monoclinic Bi3SbBrCl3 (C2/m, no. 12); r2SCAN+rVV10; atomic volume 31.5 Å³/atom
hexagonal Zr3Se4 (P63/m, no. 176); r²SCAN; atomic volume 25.5 Å³/atom
SnSbBr (P3m1); r2SCAN+rVV10; atomic volume 36.9 Å³/atom
ThBi2Te (Cmcm); vdW-DF-cx; atomic volume 31.9 Å³/atom
orthorhombic AlLu (Pbcm, no. 57); r2SCAN+rVV10; atomic volume 21.6 Å³/atom
rhombohedral ScZnAgS3 (R3m, no. 160); r²SCAN; atomic volume 21.2 Å³/atom
trigonal TiNiBa2O6 (P-3m1, no. 164); r2SCAN+rVV10; atomic volume 13.7 Å³/atom
TlSe-type GaInSe2; vdW-DF-cx; atomic volume 24.8 Å³/atom
orthorhombic UTm2O6 (Immm, no. 71); r²SCAN; atomic volume 12.0 Å³/atom
tetragonal RhKGe (P4/nmm, no. 129); optB88-vdW; atomic volume 23.8 Å³/atom
CsCrI3 (Pm-3m); r2SCAN+rVV10; atomic volume 37.1 Å³/atom
monoclinic sodium metaantimonite (C2/c, no. 15); r²SCAN; atomic volume 15.5 Å³/atom
1T-TiSeS; vdW-DF3-opt2; atomic volume 20.0 Å³/atom
Zr5Ti (P-62m); r²SCAN; atomic volume 22.4 Å³/atom
orthorhombic TaBr2F2 (Cmmm, no. 65); r2SCAN+rVV10; atomic volume 21.2 Å³/atom
ZnGaAlSe4 (I-4); r2SCAN+rVV10; atomic volume 23.8 Å³/atom